Simulation summary

Cd5PbS3Se3 [P3m1, #156] by SevenNet-l3i5 (machine-learned potential) -> elastic constant C11 60.87 GPa, elastic constant C12 36.97 GPa, elastic constant C13 34.13 GPa, elastic constant C33 69.80 GPa, elastic constant C44 -3.37 GPa
La2OS2 [P4/nmm, #129] by MACE-MPA-0+D3(BJ) (machine-learned potential) (remark: doubtful: the cell is unstable against strain in DFT) -> elastic constant C11 128.2 GPa, elastic constant C12 48.45 GPa, elastic constant C13 44.54 GPa, elastic constant C33 95.01 GPa, elastic constant C44 -5.03 GPa
HfRhAgSn [F-43m, #216], in the TiRhAgSn lattice by MACE-MPA-0 (machine-learned potential) -> elastic constant C11 197.2 GPa, elastic constant C12 207.2 GPa, elastic constant C44 90.67 GPa
NaIn3P2Te2 [P-4m2, #115], in the AgIn3P2Te2 lattice by N12 -> elastic constant C11 87.86 GPa, elastic constant C12 26.91 GPa, elastic constant C13 45.43 GPa, elastic constant C33 67.39 GPa, elastic constant C44 -9.99 GPa
HfAl12 [Fm-3m, #225] by PET-OMAD-S (machine-learned potential) -> elastic constant C11 24.10 GPa, elastic constant C12 63.80 GPa, elastic constant C44 25.43 GPa
HfAuAg [I4mm, #107] by MACE-MPA-0 (machine-learned potential) -> elastic constant C11 137.2 GPa, elastic constant C12 149.0 GPa, elastic constant C13 118.3 GPa, elastic constant C33 292.9 GPa, elastic constant C44 52.88 GPa
As2O3 [P-421c] by PET-OMat-S+D3(BJ) (machine-learned potential) -> elastic constant C11 11.66 GPa, elastic constant C12 13.48 GPa, elastic constant C13 1.26 GPa, elastic constant C33 100.6 GPa, elastic constant C44 8.51 GPa
TiV15 [Pm-3m, #221] by PET-OMat-S (machine-learned potential) -> elastic constant C11 220.2 GPa, elastic constant C12 126.9 GPa, elastic constant C44 -0.45 GPa
WNi2Si2 [I4/mmm] by SevenNet-0 (machine-learned potential) -> elastic constant C11 88.94 GPa, elastic constant C12 262.6 GPa, elastic constant C13 196.1 GPa, elastic constant C33 309.9 GPa, elastic constant C44 14.70 GPa
LiLaO2 [R-3m] by DFT (PBEsol) (remark: doubtful: the cell is unstable against strain in DFT) -> elastic constant C11 176.8 GPa, elastic constant C12 85.28 GPa, elastic constant C13 38.45 GPa, elastic constant C33 61.02 GPa, elastic constant C44 24.61 GPa
TaMoCo [P3m1, #156] by MACE-MPA-0 (machine-learned potential) -> elastic constant C11 203.9 GPa, elastic constant C12 201.9 GPa, elastic constant C13 134.5 GPa, elastic constant C33 271.6 GPa, elastic constant C44 -54.43 GPa
V4CrNi3 [P4/mmm, #123] by PET-OMat-S (machine-learned potential) -> elastic constant C11 212.3 GPa, elastic constant C12 222.3 GPa, elastic constant C13 140.4 GPa, elastic constant C33 280.3 GPa, elastic constant C44 43.55 GPa
TaNbPt4 [P-3m1] by PET-OMat-S (machine-learned potential) -> elastic constant C11 344.4 GPa, elastic constant C12 197.9 GPa, elastic constant C13 147.0 GPa, elastic constant C33 371.6 GPa, elastic constant C44 -27.53 GPa
Pb2CdSeO6 [Fm-3m, #225] by HSE06 hybrid DFT (remark: doubtful: the cell is unstable against strain in DFT) -> elastic constant C11 230.3 GPa, elastic constant C12 95.28 GPa, elastic constant C44 -108.4 GPa
Au4InSn2Sb [I4/mmm, #139] by PET-OMat-S (machine-learned potential) -> elastic constant C11 102.2 GPa, elastic constant C12 34.58 GPa, elastic constant C13 33.02 GPa, elastic constant C33 105.1 GPa, elastic constant C44 -1.61 GPa
Cr4FeAl2O [P-3m1, #164] by SevenNet-0 (machine-learned potential) (remark: doubtful: it relaxed to a cell whose proportions differ from the given one's by over 8%) -> elastic constant C11 95.87 GPa, elastic constant C12 239.1 GPa, elastic constant C13 116.8 GPa, elastic constant C33 341.8 GPa, elastic constant C44 50.33 GPa
face-centered cubic Nb by CHGNet 0.3.0 (machine-learned potential) (remark: doubtful: the cell is unstable against strain in DFT) -> elastic constant C11 135.6 GPa, elastic constant C12 149.1 GPa, elastic constant C44 27.88 GPa
HfZrTi2V2Ru2 [P-4m2, #115] by SevenNet-l3i5 (machine-learned potential) (remark: not the ground state) -> elastic constant C11 171.1 GPa, elastic constant C12 177.9 GPa, elastic constant C13 141.7 GPa, elastic constant C33 203.9 GPa, elastic constant C44 -7.26 GPa
Rb2NaNbO4 [I-42m, #121] by SevenNet-0+D3(BJ) (machine-learned potential) -> elastic constant C11 39.44 GPa, elastic constant C12 29.76 GPa, elastic constant C13 29.11 GPa, elastic constant C33 75.06 GPa, elastic constant C44 -3.43 GPa
alpha-nitrogen (N) by DFT-LDA (remark: doubtful: the cell is unstable against strain in DFT) -> elastic constant C11 6.53 GPa, elastic constant C12 7.10 GPa, elastic constant C44 2.37 GPa [measured: C11 2.9 GPa (α, 15 K, ultrasonic), C12 2 GPa (α, 10 K), C44 1.35 GPa (α, 15 K, ultrasonic)]
CdAg4As2 [R-3m, #166] by PET-OMat-S (machine-learned potential) -> elastic constant C11 91.61 GPa, elastic constant C12 83.84 GPa, elastic constant C13 51.03 GPa, elastic constant C33 73.96 GPa, elastic constant C44 3.31 GPa
ScAgSi2 [P4/nmm, #129] by PET-OMat-S (machine-learned potential) -> elastic constant C11 145.4 GPa, elastic constant C12 89.51 GPa, elastic constant C13 53.83 GPa, elastic constant C33 129.8 GPa, elastic constant C44 -2.50 GPa
Ir2GeB2 [I4/mmm, #139] by PET-OMAD-S (machine-learned potential) -> elastic constant C11 219.0 GPa, elastic constant C12 305.4 GPa, elastic constant C13 188.3 GPa, elastic constant C33 358.0 GPa, elastic constant C44 121.7 GPa
IrNi3Au6Al2 [P3m1, #156] by PET-OMat-S (machine-learned potential) -> elastic constant C11 154.4 GPa, elastic constant C12 157.6 GPa, elastic constant C13 98.35 GPa, elastic constant C33 132.2 GPa, elastic constant C44 28.32 GPa